| Compound | Space group | Method | Remark | Energy of mixing ΔE_mix (reference states: NbRu3 and MoRu3, both in space group Pm-3m) [meV/atom] |
|---|---|---|---|---|
| Nb2MoRu9 | #164 | WC | doubtful: it includes the strain energy of another functional's geometry | -1.398 |